Computed values

compound & space group & case & functional & remark & result \\
\hline
h-boron nitride & - & $\mathrm{Be_{B}}$ defect, overall spin moment 1 μB when the defect charge is 0, 0 μB when it is -1 & r²SCAN & such values missed their lab check & relaxation energy (charge 0, from the geometry of charge -1) 0.16 eV; Huang Rhys factor (charge 0, from the geometry of charge -1) 2.2; effective phonon energy (charge 0, along the 0/-1 configuration coordinate) 23 meV; relaxation energy (charge -1, from the geometry of charge 0) 0.17 eV; Huang Rhys factor (charge -1, from the geometry of charge 0) 2.7; effective phonon energy (charge -1, along the 0/-1 configuration coordinate) 27 meV \\
transport of a substitutional Si atom with an accompanying vacancy on the Ru sublattice along the Σ3 (111)[1$\bar{1}$0] symmetric tilt grain boundary of CsCl-prototype RuAl & - & - & RPBE & not checked against measurements; the defect's lowest form includes an antisite, and might come apart; a path might leave an antisite behind & migration barrier (along [1-10]) 1.87 eV; migration barrier (along [11-2]) 1.87 eV \\
β-Ga2O3 & C2/m & Zn on Ga's site next to Zn on Ga's site, charge -1, spin 1/2, on the Ga site with 4 O at a mean 1.84 Å and the Ga site with 4 O at a mean 1.84 Å, about Cs symmetry, nucleus: O with 3 Ga at 1.85 to 1.99 Å, 2.55 Å from the atom with the most spin & r2SCAN on HSE06 geometries & in a test radical the isotropic part was over 25% off the all-electron value & isotropic ¹⁷O hyperfine coupling a -29.6 MHz; axial ¹⁷O hyperfine coupling b (A∥ = a + 2b) -20.4 MHz \\
surface reaction SiH$_3$N(CH$_3$)$_2$(ads) → N(CH$_3$)$_2$(ads) + SiH$_3$(ads) on Co/Si-terminated CoSi(100) with preadsorbed Si at a coverage of 13.7 nm⁻² & - & periodic surface cell of 1.17 square nanometres & rev-vdW-DF2 & - & N-Si distance in the transition state (breaking bond) 2.00 Å; magnitude of the transition state's imaginary frequency (rigid slab) 178 cm-1; net Bader charge on the adsorbate in the transition state -0.29 e; zero-point correction to the forward barrier -0.04 eV \\